Simulation summary

| Compound | Case | Functional | Calculated minimum direct energy gap [eV] |
|---|---|---|---|
| ordered GeS0.5Se0.5 | atomically thin sheet, +4% uniaxial strain along the shortest lattice vector, other dimensions fixed | GGA-PBEsol | 1.166 |